Calculated properties

1. gaseous Ti(SiH3)Cl3, name: trichloro(silyl)titanium: ωB97M-V//ωB97X-D3(BJ) Ti 3d share of the orbital emptied by vertical ionization 41 %, Si 3p share of the orbital emptied by vertical ionization 39 %, H 1s share of the orbital emptied by vertical ionization 8 %, Ti 4s share of the orbital emptied by vertical ionization 5 %, share of the orbital emptied by vertical ionization that lies outside the free atoms' occupied shells 5 %, root-mean-square radius of the orbital emptied by vertical ionization 1.6 Å
2. gaseous Ti(NEt2)2, name: bis(diethylamido)titanium: ωB97M-V//ωB97X-D3(BJ) Ti 3d share of the orbital emptied by vertical ionization 54 %, Ti 4s share of the orbital emptied by vertical ionization 38 %, root-mean-square radius of the orbital emptied by vertical ionization 1.7 Å
3. gaseous TiCpBr, name: bromo(cyclopentadienyl)titanium: ωB97M-V//ωB97X-D3(BJ) Ti 3d share of the orbital emptied by vertical ionization 71 %, Ti 4s share of the orbital emptied by vertical ionization 21 %, root-mean-square radius of the orbital emptied by vertical ionization 1.4 Å
4. gaseous TiCp2Me, name: bis(cyclopentadienyl)(methyl)titanium: ωB97M-V//ωB97X-D3(BJ) Ti 3d share of the orbital emptied by vertical ionization 85 %, C 2p share of the orbital emptied by vertical ionization 7 %, Ti 4s share of the orbital emptied by vertical ionization 4 %, root-mean-square radius of the orbital emptied by vertical ionization 1.3 Å